rev-vdW-DF2 run on InGaGe2O7 [Imma] (remark: doubtful: it includes the strain energy of another functional's geometry) finished: mixing enthalpy with respect to Fd3̄m In₂Ge₂O₇ and Fd3̄m Ga₂Ge₂O₇ = -4.164 meV atom⁻¹
r2SCAN+D3(BJ) run on InGa₃Ge₄O₁₄ [R3̄m] (remark: doubtful: the cell and its end members may not have kept one structure) finished: mixing enthalpy with respect to Fd3̄m In₂Ge₂O₇ and Fd3̄m Ga₂Ge₂O₇ = -2.727 meV atom⁻¹
r²SCAN run on In₃GaGe₄O₁₄ [R3̄m] (remark: doubtful: the cell and its end members may not have kept one structure) finished: mixing enthalpy with respect to Fd3̄m In₂Ge₂O₇ and Fd3̄m Ga₂Ge₂O₇ = -6.321 meV atom⁻¹